Computed values

| Compound | Symmetry | System | Theory | Remark | Result | measured |
|---|---|---|---|---|---|---|
| In1 Lu3 Ru2 | Cmcm | - | rev-vdW-DF2 | - | net magnetization 0.0 Bohr magnetons per atom | - |
| Ga1 In1 S2 | P21/m | - | HSE | - | theoretical minimum direct energy gap 2.12 eV; theoretical energy gap including spin-orbit interaction 2.12 eV | - |
| TaPd4PtAu4 | Cmmm | - | r²SCAN | - | B_0 182 GPa | - |
| Mn6In2O9 | P-31m | - | r2SCAN+U | - | largest atomic magnetic moment 4.17 Bohr magnetons; magnetization 0.00 T; ferromagnetic stabilization energy relative to the lowest competing magnetic order -48 meV per magnetic atom | - |
| Cu5 Y3 | Cmcm | - | r²SCAN | - | B_0 80 GPa | - |
| Fe13 Si3 | Pm-3m | hydrogen at an interstitial site (H_{i}) | r²SCAN | - | ΔM_tot of the cell on adding one H atom 0.06 Bohr magnetons; drop in the cell's total magnetization with one H atom added -0.06 Bohr magnetons | - |
| Co2 Fe1 Zn1 | Fm-3m | - | r²SCAN | - | cell volume per atom 11 Å^3/atom | - |
| Cl6 Cu2 Re1 | Pnn2 | - | r2SCAN+rVV10 | - | theoretical bandgap 1.2 eV | - |
| Ba3 O12 Ta4 | I4/mmm | - | r²SCAN | - | cell volume per atom 14 Å^3/atom | - |
| Mn1 Si1 Te3 | R-3 | elements: metals | r²SCAN | - | ΔE for the lowest-energy site swap of two unlike atoms 1.58 eV | - |
| normal spinel magnesium orthotitanate | Fd-3m | - | r2SCAN, at 300 K with vibrations | - | vibrationally corrected r²SCAN volume at room temperature 10.63 Å^3/atom | - |
| Li2Ba3Cu2MgGe2SiS12 | P1 | P on S's site | r²SCAN | - | width of the acceptor-related luminescence band at room temperature 0.33 eV | - |
| Cd1 Fe1 Ga1 O5 Sr1 | P212121 | - | r2SCAN+U | - | calculated density 5.86 g/cc; energy above the lowest-energy combination of other phases 37 meV/atom | - |
| Ba1 Be1 F4 O2 Si1 | P21 | - | HSE | - | theoretical minimum direct energy gap 7.58 eV | - |
| Hf1 O5 Sc2 | P-1 | - | r2SCAN, of the electrons alone, at long wavelengths | - | birefringence 0.035; RI 2.103 | - |
| Ca1 Mg1 S2 | Fd-3m | - | HSE | - | theoretical bandgap 3.7 eV | - |
| aluminum | I-43m | - | r²SCAN | - | theoretical bandgap 0.0 eV | Al (phase not stated): band gap = 0 eV (a metal, no gap) |
| Ca2 S1 Se1 | P-4m2 | - | r2SCAN+rVV10 | - | cell volume per atom 33 Å^3/atom | - |
| bismuth oxide | P-1 | - | HSE | - | theoretical bandgap 2.9 eV | Bi2O3 (phase not stated): band gap = 2.8 eV (n-type) |
| Co3 Pd4 Rh2 | Cm | (001) slab, slab: large | r²SCAN | - | oxygen adsorption energy calculated with the r²SCAN functional 1.55 eV | - |
| Li3Ta8Ir8Al3Sn5 | Cm | (110) surface | r²SCAN | may be polar | surface energy γ 2.4 J m⁻² | - |
| Ga5SbAs4 | I-4 | - | HSE | - | theoretical minimum direct energy gap 1.26 eV; theoretical energy gap including spin-orbit interaction 1.11 eV | - |
| Gd3 N11 Si6 | P4bm | - | HSE | - | theoretical minimum direct energy gap 4.14 eV | - |
| Hg8 Pd20 Ta11 | Pmmn | - | r2SCAN+rVV10 | - | cell volume per atom 17 Å^3/atom | - |